Calculated properties

When the band of the symmetric C-H stretch of CH2 bonded to two C (one mode per cell) at the reacting site before the step O-H* + O-Ru(EtCp)* → (O)2Ru* + EtCpH (earlier: Ru(EtCp)(dmpd) binds at O-H and loses dmpd as Hdmpd; dmpd = 2,4-dimethylpentadienyl) on amorphous SiO2 with a surface OH density of 4.1 nm⁻² (1.5 nm² supercell) is calculated with rev-vdW-DF2 (remark: such values missed their lab check in r2SCAN+rVV10; one small patch, and a learned potential made the glass), the harmonic wavenumber is 2900 cm-1.